Calculated properties

At the DFT (LDA) level, trigonal ordered CdS₀.₅Se₀.₅ [#156] (remark: doubtful: it includes the strain energy of another functional's geometry) shows an energy of formation of -0.59 eV per atom.
According to DFT-PBEsol, orthorhombic Zr₃CN₂ [#71] (remark: doubtful: it includes the strain energy of another functional's geometry) has an energy of formation of -1.66 eV per atom.
According to SevenNet-l3i5 (machine-learned potential), monoclinic Pt₃Se₂Te₄ [#8] has an energy of formation of -0.41 eV per atom.
At the MACE-MPA-0 (machine-learned potential) level, a sheet of ScFeCl6 shows an energy of formation of -1.53 eV per atom.
At the PW91 level, tetragonal ordered Zr₀.₅Ti₀.₅SiO₄ [#115] shows an energy of formation of -2.92 eV per atom.
According to DFT (LDA), Pt4GeSi [C2/m] (remark: doubtful: it includes the strain energy of another functional's geometry) has an energy of formation of -0.57 eV per atom.
According to MACE-MPA-0 (machine-learned potential), tetragonal In₂SbBi [#99] (remark: doubtful: it includes the strain energy of another functional's geometry) has an energy of formation of 0.02 eV per atom.
At the DFT-PBE level, hexagonal CaAgP [#189] shows an energy of formation of -0.78 eV per atom.
At the WC level, tetragonal K₄PtNiH₄ [#123] (remark: doubtful: it includes the strain energy of another functional's geometry) shows an energy of formation of -0.13 eV per atom.
At the PET-OMat-S (machine-learned potential) level, monoclinic FeCoPtPdNi₈ [#6] shows an energy of formation of -0.03 eV per atom.
At the PET-MAD-S 1.6 (machine-learned potential) level, monoclinic Al₂In₃GaN₆ [#8] shows an energy of formation of -0.70 eV per atom.
According to rVV10, rhombohedral SnBiSbTe₄ [#160] has an energy of formation of -0.21 eV per atom.